tungsten sulfoselenide (P3̄m1, trigonal), carriers: holes by PBEsol, with HSE06's band energies => hole mobility along the highest-mobility axis (full matrix elements) 460 cm²/Vs, mobility of holes parallel to the basal plane 460 cm²/Vs, c-axis hole mobility (tetragonal, trigonal or hexagonal crystal) 140 cm²/Vs, μ(m*_DOS/m_0)^(3/2) for holes 200 cm²/Vs, hole transport relaxation time τ_h 130 fs, magnitude of the thermoelectric power α for hole doping of 10¹⁸ cm⁻³ within that model 380 μV K⁻¹
GeOsS (Pmn2₁, orthorhombic) by r2SCAN+rVV10 => modulus of rigidity (G) 132 GPa, E-modulus 318 GPa
Pt₃Te₄ (P3̄m1, trigonal), spin-orbit: if heavy by Eliashberg theory (on r2SCAN's linear response, with PBEsol's spin-orbit correction) => r2SCAN superconducting coherence length in the clean limit, including any spin-orbit correction 153 nm, superconducting gap variation across the Fermi surface (r2SCAN, SOC-corrected where applicable) 43 %, product λ⟨ω²⟩ of EPC constant and mean square phonon frequency in r2SCAN, with any SOC correction 78 meV²
Mo2GeSi (P-6m2), (11-23) surface by r2SCAN meta-GGA => surface energy γ 2.20 J/m^2